formula; space group; case; method; remark; result
the reaction RhCl(CO)2* → RhCl(CO)* + CO* on Rh(111) precovered with 4.0 NH per nm²; -; 1.01 nm² cell; harmonic transition-state theory on r2SCAN+rVV10//rev-vdW-DF2; "the same calculation in rev-vdW-DF2 missed its lab check on clean surfaces' barriers; the barrier may be too high, as the path starts above the reactants' lowest state; the layer rearranges into a higher form than its reference, and a lower one may exist; the saddle is mainly another motion than the bond's breaking; the slab's lower magnetic state isn't used; may be too fast, as any rise to the separated fragments isn't counted"; "log10 of the forward rate constant in s⁻¹ (200 °C) 8.4; log10 of the forward rate constant in s⁻¹ (300 °C) 9.2; log10 of the forward rate constant in s⁻¹ (400 °C) 9.7; log10 of the reaction probability per collision from the gas (300 °C, if the layer doesn't block it) 0.0"
gaseous Mo(NCMe)2⁻; -; quartet, anion of: bis(acetonitrile)molybdenum; ωB97M-V//ωB97X-D3(BJ); spin-contaminated; electronic energy of the sextet relative to the quartet 0.33 eV
yttrium-doped zinc blende AlN, 25 at.% on the cation sublattice; -; fully relaxed Al36Y12N48 supercell, one special quasi-random structure; HSE06 on r2SCAN+rVV10 geometries; not checked against measurements; "highest filled level relative to the wurtzite phase's (aligned at the anions) -0.05 eV; lowest empty level relative to the wurtzite phase's (aligned at the anions) -0.42 eV"
the reaction W(C6H6)* → W* + C6H6* on Si-terminated tetragonal WSi2(112); -; -; rev-vdW-DF2; this method puts whole depositions too far uphill; reaction energy (each species adsorbed separately) 1.78 eV
a-SiO2 (4.1 OH/nm²); -; "reaction [C2H3O2]* + CoCp2 → C5H5* + [C2H3O2]Co(C5H5) (CoCp2 = bis(cyclopentadienyl)cobalt) at a full inhibitor layer of acetic acid (bound by AcOH + OH* → C2H3O2* + H2O; 3.4 per nm²), less one molecule per cell,, 1.45 nm² supercell"; HSE06-D3(BJ)//r2SCAN+rVV10; "not checked against measurements; one patch of a glass that a learned potential made; the slab has a lower form"; reaction energy (from the separated reactants to the separated products) 1.34 eV
clean (110) facet of W; -; "tetrakis(ethylmethylamido)hafnium adsorbed on a full inhibitor layer of (dimethylamino)trimethylsilane (bound by SiMe3(NMe2) → SiC5H14N* + ½ H2; 2.0 per nm²), less one molecule per cell,, 1.48 nm² supercell"; transition-state theory on rev-vdW-DF2//r2SCAN+rVV10; "not checked against measurements; with estimated vibrations"; "Arrhenius activation energy of molecular desorption (250 °C) 1.75 eV; log10 of the rate constant of molecular desorption in s⁻¹ (150 °C) 3.3; log10 of the rate constant of molecular desorption in s⁻¹ (250 °C) 7.3; log10 of the rate constant of molecular desorption in s⁻¹ (350 °C) 10.0"
Br on Se's site in free-standing monolayer 2H-MoSe2; -; -; r2SCAN+rVV10; -; most stable charge with Fermi level in mid gap 1 e
single Cu adatom on the Mo_0.75Pd_0.25 top layer of Mo(110); -; -; r2SCAN+rVV10; the added element's arrangement is assumed; energy change on exchange with a surface atom -0.377 eV
Fe⁺ + NO⁻ ion-pair channel in electron collisions with gas-phase Fe(NO); -; -; ωB97M-V//ωB97X-D3(BJ); "not checked against measurements; a ground state's spin is unsure; spin-contaminated"; thermochemical threshold energy at 0 K 8.76 eV
monoclinic ZrO2; -; H at an interstitial site (H_i), charge +1, C1 symmetry, local vibrational mode: the highest of 2, mainly a stretch of O-H; r2SCAN meta-GGA; -; "harmonic wavenumber 3512 cm-1; harmonic wavenumber (D in place of the defect's H) 2553 cm-1; harmonic wavenumber (¹⁸O in place of ¹⁶O at an O 0.98 Å from the defect's H) 3501 cm-1"
PtSi; Pnma; free-standing 0.56 nm thick (100) film, 8 atomic layers, both faces Si-terminated and cut 0.96 Å above the next Pt layer, 300 K, current along [001]; r2SCAN meta-GGA; not checked against measurements; "ballistic conductance per width 5.08 G₀/nm; ballistic conductance per cross-sectional area 0.701 ×10¹⁵ S/m²; ratio to the bulk's ballistic conductance per area 1.79; ratio to the bulk's conductivity (at the same constant relaxation time) 1.25"
NiAl; Pm-3m, #221; substitutional Pd on the Ni sublattice at an anti-phase boundary on (112), R = 1/2[11-1]; r2SCAN meta-GGA; not checked against measurements; segregation energy (on the site nearest the fault plane, negative if bound) -0.307 eV
amorphous Si3N4 with 4.3 NH2 and 4.3 NH per nm²; -; "reaction [C2H3O2]* + Hf(NEtMe)4 → NEtMe* + [C2H3O2]Hf(NEtMe)3 (Hf(NEtMe)4 = tetrakis(ethylmethylamido)hafnium) at a full inhibitor layer of acetic acid (bound by AcOH + NH2* → C2H3O2* + NH3; 4.3 per nm²), 1.16 nm² cell"; rev-vdW-DF2//r2SCAN+rVV10; "not checked against measurements; its edge-sharing tetrahedra may be unusually reactive; one patch of a glass that a learned potential made; the slab has a lower form"; "reaction energy (from the separated reactants to the adsorbed products) -1.27 eV; reaction energy (from the separated reactants to the separated products) -0.63 eV"
uncovered (111) face of iridium; -; Cl atom (bonded to 3 Ir of the surface) of reacted SiHCl3 (split into Cl2Si (on Ir), H (on Ir) and Cl (on Ir)), adsorbed at an areal density of 0.98/nm²; r2SCAN ΔSCF on r2SCAN+rVV10 geometries; "not checked against measurements; other products may be lower"; "core-level Cl 2p3/2 binding-energy shift (relative to Cl bonded to Si in gaseous SiHCl3, after adding the adsorbate-free surface's work function) -2.27 eV; initial-state part of the Cl 2p3/2 shift (relative to Cl bonded to Si in gaseous SiHCl3, after adding the adsorbate-free surface's work function) 1.52 eV; final-state (screening) part of the Cl 2p3/2 shift (relative to Cl bonded to Si in gaseous SiHCl3, after adding the adsorbate-free surface's work function) -3.79 eV"
amorphous In-Ga-Zn oxide (In:Ga:Zn = 4:1:1); -; "In atom (bonded to 6 O; 2.48 Å from the defect) at interstitial H (charge -1; as H on metal; nearest metals Zn at 1.7 Å, In at 2.3 Å, In at 2.4 Å, In at 2.5 Å and In at 3.0 Å)"; r2SCAN meta-GGA; "not checked against measurements; a learned potential made the glass; usually not the lowest form at this charge; includes a lasting rearrangement of the glass; without the cell's charged background, about 0.2 eV higher per unit of positive charge; with the core hole its sign may differ"; "initial-state In 1s binding-energy shift (relative to its element's mean in the defect-free film) 0.36 eV; initial-state In 1s binding-energy shift (relative to the same atom without the defect) 0.69 eV"
hydroxylated (0001) surface of α-Al2O3 with a bridging OH density of 15.3 nm⁻²; -; "Si atom (in C4H12NSi; bonded to 2 H and N, and to O of the surface) of the adsorbed product of the step O-H* + SiH2(NEt2)2 → O-SiH2(NEt2)* + HNEt2, adsorbed at an areal density of 0.73/nm²"; PBEsol ΔSCF on r2SCAN+rVV10 geometries; "not checked against measurements; the product may have lower forms"; core-level Si 2p3/2 binding-energy shift (relative to Si bonded to 2 H and 2 N in gaseous SiH2(NEt2)2) -0.63 eV
amorphous In-Ga-Zn oxide (In:Ga:Zn = 1:4:1); -; "O atom (bonded to 1 In and 2 Ga; 3.35 Å from the defect) at interstitial H (charge -1; as a hydroxyl; nearest metals Ga at 2.6 Å, In at 2.7 Å, In at 2.8 Å, In at 2.9 Å and Zn at 2.9 Å)"; r2SCAN meta-GGA; "not checked against measurements; a learned potential made the glass; metals trap two of the electrons, and in HSE06 such forms are almost never as stable as charge +1; includes a lasting rearrangement of the glass; without the cell's charged background, about 0.2 eV higher per unit of positive charge; with the core hole its sign may differ"; "initial-state O 1s binding-energy shift (relative to its element's mean in the defect-free film) -0.11 eV; initial-state O 1s binding-energy shift (relative to the same atom without the defect) 0.01 eV"
borophosphosilicate glass with three B and two P to 14 Si (modelled as Si28B6P4O75); -; reaction P=O + H2O → P(OH)-OH of one molecule with one P=O bond, at one 1.45 Å bond picked as typical, with the attacked P bonded to O at 1.45, O at 1.57, O at 1.57 and O at 1.58 Å, and the double bond's O to P at 1.45 Å, the 1st of 2 such; rev-vdW-DF2 on r2SCAN+rVV10 geometries; "barely checked against measurements; the glass is a bond-switching model; probably about 0.2 eV too low, to judge by coupled cluster on molecules"; transition-state energy (relative to the free gas and the empty glass) 0.85 eV
HCl-induced Ga–O cleavage of Ga(OH)2(H2O)–OIn(OH)2(H2O) in the aqueous phase (cluster representing an oxide of In, Ga, Zn or Sn, such as IGZO or ITO); -; explicit solvation by 3 extra waters, 1 molar etchant in preassociated form, bond from metal to entering group formed first; r2SCAN-D4/SMD//B3LYP-D4; "this method missed its lab check; in ωB97M-V/SMD it lies below a neighboring minimum, so is no barrier from that side; includes the metal's uptake of water; the metal may hold too few waters; forms with a further bridge, which can be much lower, were left out"; Gibbs energy of the second transition state relative to the separated reactants (Ga-O breaks, 25 °C) -63.8 kJ/mol
α-B2O3; -; -; rev-vdW-DF2; has imaginary modes; energy of a Cmc21 structure above this one 0.002 eV/atom
Cl_Si in δ-Ni2Si(100) (Ni termination, depth 3.1 Å); -; shortest axis b, longest axis c; rev-vdW-DF2; "this method missed its lab check on pure metals; the clean slab may be magnetic"; substitution energy (Cl taken from gaseous HCl minus ½ H2, Si returned to solid Si) 4.13 eV
uncovered (0001) face of ruthenium; -; "surface Ru atom (bonded to H and 9 Ru, and to C of the adsorbate; level with the adsorbate-free surface's top heavy atom; one of 4 alike) beside intact adsorbed RuCp2, adsorbed at an areal density of 0.99/nm²"; RPBE ΔSCF on r2SCAN+rVV10 geometries; "its lab check passed, but had no case like this; partly dissociated, with a bond stretched by over 18%; at best metastable, as a reacted form is lower"; "core-level Ru 3d5/2 binding energy (from the Fermi level, calibrated to one measured line) 279.77 eV; core-level Ru 3d5/2 binding-energy shift (relative to the substrate's own line) -0.22 eV"
gaseous W(C6H6)2; -; name: bis(benzene)tungsten; r2SCAN-D4//ωB97X-D3(BJ); not checked against measurements; "vertical ionization energy 5.19 eV; adiabatic ionization energy 5.25 eV"
initially clean diamond(100)-(2×1) with symmetric dimers after adsorption of 11.9 F atoms per nm²; -; removal of one surface atom as CF4(g), 1.01 nm² surface cell; RPBE//r2SCAN+rVV10; "not checked against measurements; an upper bound; r2SCAN+rVV10's magnetism here may be an artefact"; removal energy (at the easiest site found, with any ligands taken from the surface) 5.93 eV
the gas-phase ion-pair formation e⁻ + Co(EtCp)2 → Co(EtCp)⁺ + EtCp⁻ + e⁻; -; -; PBE0-D3(BJ)//ωB97X-D3(BJ); not checked against measurements; thermochemical threshold energy at 0 K 8.40 eV
HCHO(ads) → CH2(ads) + O(ads) on CoSi(100) with mixed Co/Si termination; -; -; r2SCAN+rVV10//rev-vdW-DF2; "the same calculation in rev-vdW-DF2 missed its lab check; the energy of spin polarization is rev-vdW-DF2's; the slab's lower magnetic state isn't used"; "activation barrier from the adsorbed reactant 0.69 eV; energy of the transition state relative to the gas-phase reactant -1.02 eV"
an extra Cu atom in amorphous Sc2O3; -; charge +1, mean over cells; HSE06 on r2SCAN geometries; "not checked against measurements; a learned potential made the glass"; barrier to migrate 10 Å from its lowest site 1.47 eV
amorphous SiC:H with a hydrogen content of 42 at.% (simulation cell Si40C44H60); -; one NO molecule, at the minimum-energy site of one simulation cell, centre 2.18 Å from the closest atom of the guest-free glass, closest contact O···H = 1.96 Å; rev-vdW-DF2 on r2SCAN+rVV10 geometries; "not checked against measurements; the glass is a bond-switching model; the search can miss sites where the gas takes an electron or reacts"; solution energy (from the free gas, negative if bound) 0.03 eV
Cd-doped polar orthorhombic HfO2 (Pca2₁) with Cd on 6.25% of cation sites and charge-compensating vacancies on 3.12% of O sites; -; cell relaxed to zero stress, single Hf30Cd2O62 SQS, lowest-energy polarization inversion path found with no imposed uniformity, 32 f.u.; DFT (PBEsol); not checked against measurements; switching barrier 31.3 meV per formula unit
amorphous Ga-Zn oxide (Ga:Zn = 2:1); -; "Ga atom (neighbours O at 1.81, 1.87, 1.99 and 2.02 Å; nearest metal Ga at 3.05 Å; 1.84 Å from the defect) at an O vacancy (charge +1; the missing O was bonded to 3 Ga; nearest metals Ga at 1.8 Å, Ga at 1.8 Å, Ga at 2.6 Å, Ga at 3.5 Å and Ga at 3.5 Å)"; LAK on r2SCAN geometries; "not checked against measurements; a learned potential made the glass; the isotropic part lacks core polarization; this form is never the stable one in HSE06"; "isotropic ⁶⁹Ga hyperfine coupling 217 MHz; principal ⁶⁹Ga hyperfine value (smallest in size) 199 MHz; principal ⁶⁹Ga hyperfine value (middle in size) 202 MHz; principal ⁶⁹Ga hyperfine value (largest in size) 249 MHz"
a rearranged form of hydroxylated hexagonal La2O3(0001), with OH, after replacing 10.0 OH per nm² by Cl; -; 1.20 nm² cell; r2SCAN+rVV10; a rebuilt layer, which a real surface needn't reach; "mean Bader charge before the modification (surface La bonded to 3 Cl of the added atoms) 2.15 e; mean Bader charge after the modification (surface La bonded to 3 Cl of the added atoms) 2.09 e; mean length of the intact back bonds to O before the modification (surface La bonded to 3 Cl of the added atoms) 2.520 Å; mean length of the intact back bonds to O after the modification (surface La bonded to 3 Cl of the added atoms) 2.317 Å"
gas-phase reaction BiH2Me → BiH2 + Me; -; -; a collision-limit estimate on ωB97M-V//PBE0-D3(BJ); not checked against measurements; "log10 of an upper bound on the high-pressure rate constant in s⁻¹ (200 °C) -4.9; log10 of an upper bound on the high-pressure rate constant in s⁻¹ (300 °C) -1.0; log10 of an upper bound on the high-pressure rate constant in s⁻¹ (400 °C) 1.7"